Simulation summary

Crystal & Space group & Theory & Result \\
\hline
K2Ag2HfTe4 & C222 & r²SCAN+rVV10 & conduction-band effective mass along a 0.42 m₀; electron m* (∥ c) 0.56 m₀; electron effective mass along b 1.0 m₀ \\
monoclinic RaIrCl6 & C2/c, No. 15 & r²SCAN+rVV10 & conduction-band effective mass 6° off the bc-plane normal 14 m₀; electron effective mass along b 20 m₀ \\
rhombohedral ZnIn2Se4 & R3m, No. 160 & r²SCAN+rVV10 & in-plane (ab) electron effective mass 0.10 m₀; electron m* (∥ c) 0.11 m₀ \\
triclinic Ni2GaSeS2 & P1, No. 1 & r2SCAN & effective electron mass at 6° to the [01−1] direction 1.4 m₀; effective electron mass at 17° to the [1−10] direction 5.4 m₀; effective electron mass at 8° to the [101] direction 7.2 m₀ \\
monoclinic TlMgFeCl5 & C2/c, No. 15 & r²SCAN+U+rVV10 & conduction-band effective mass at 4° from the c axis 16 m₀ \\
monoclinic CsRb2YCl6 & P21/c, No. 14 & r²SCAN+rVV10 & electron effective mass along b 3.0 m₀; conduction-band effective mass at 10° from the c axis 3.8 m₀; conduction-band effective mass 10° off the bc-plane normal 4.2 m₀ \\
C10H15N3O8 & P1 & r²SCAN+rVV10 & effective electron mass at 12° to the [111] direction 7.4 m₀; effective electron mass at 24° to the [1−11] direction 13 m₀; effective electron mass at 28° to the [11−1] direction 20 m₀ \\
CsNiScBr6 & P312 & r²SCAN+U+rVV10 & in-plane (ab) electron effective mass 17 m₀ \\